Compound & Space group & Method & Remark & Bulk modulus [GPa] \\
\hline
AgMgPt$_{6}$ & Fm$\bar{3}$m, no. 225 & SG4 & - & 230 \\
GePdSiTa & Pmn2$_{1}$, no. 31 & PET-MAD-S 1.6 (machine-learned potential) & - & 138 \\
Co$_{2}$TeY$_{2}$ & P$\bar{6}$m2, no. 187 & HSE06 & doubtful & 78 \\
Ti6Nb2CN & Fm-3m & PBEsol & - & 180 \\
ordered Sr$_{0.5}$Ca$_{0.5}$AuP & Imm2, no. 44 & PET-OMat-S (machine-learned potential) & - & 65 \\
Ti6AlGaC2 & Fm-3m & PBEsol & - & 165 \\
Hf3Ti2In & Cmmm & PBEsol & - & 111 \\
Li$_6$YLuSb$_4$ & C2/m & PET-OMAD-S (machine-learned potential) & - & 45 \\
CCuNiY$_{2}$ & P4/mmm, no. 123 & PBEsol & - & 112 \\
ordered LiSn$_{0.5}$Ge$_{0.5}$Se$_{0.5}$S$_{1.5}$ & Cm, no. 8 & PBEsol & - & 26 \\
GeTe$_{3}$ & P4/mmm, no. 123 & PBEsol & - & 56 \\
La$_{2}$Rh$_{2}$Sb & Immm, no. 71 & PET-OMat-S (machine-learned potential) & - & 88 \\